Simulation summary

formula & space group & case & theory & remark & result & measured \\
\hline
CaFI & P63/mmc & (11-20) surface, 11.0 Å film & PBE & - & surface energy 0.12 J/m² & - \\
hcp Pb & - & (10$\bar{1}$0) facet, 17.9 Å slab & PBEsol & - & mean distance to the nearest neighbour 3.374 Å; distance between the film's outermost nuclei 15.30 Å; shortest distance between two atoms 3.309 Å & - \\
TiSiC2 & R3m & - & PBEsol & without LO-TO splitting & highest zone-center phonon frequency 753 cm⁻¹ & - \\
Al$_{2}$CoNi & P4/mmm, #123 & Vac$_\text{Ni}^{×}$, supercell size: 32 atoms & PBE & - & density of states within about 0.4 eV of the Fermi level 0.462 states/eV per atom; spin polarisation near the Fermi level 12.94 %; net spin moment of the cell 3.993 μB; largest spin moment on one atom 0.557 μB & - \\
HfSi & P63/mmc & (10-10) surface, 15.9 Å film & PBEsol & - & mean distance to the nearest neighbour 2.669 Å; distance between the film's outermost nuclei 14.68 Å; shortest distance between two atoms 2.638 Å & - \\
Ag4Bi4Se7S & R3m & - & PBEsol & - & formation energy -0.26 eV per atom & - \\
Al$_{3}$GaMg$_{6}$O$_{12}$ & Cm, #8 & - & PBE & - & volume 11.0 Å³ per atom & - \\
Al & Fm$\bar{3}$m, #225 & - & PBEsol & - & bulk modulus 82 GPa & bulk modulus = 76 GPa (polycrystal, average value) \\
AlHf$_{3}$N & Cmcm, #63 & (110) facet, 12.6 Å slab & PBEsol & - & surface energy 2.47 J/m² & - \\
BiSbSeTe$_{2}$ & - & Sb$_\text{Bi}^{×}$ in a sheet, supercell size: 35 atoms & SCAN & - & electron affinity 4.57 eV & - \\
Al$_{4}$BSb$_{5}$ & Imm2, #44 & (100) facet, 8.4 Å slab & PBEsol & - & surface energy 0.62 J/m² & - \\
Ge$_{2}$NbSi$_{2}$W & C2/m, #12 & (100) facet, 16.3 Å slab & rVV10 & - & work function 4.36 eV & - \\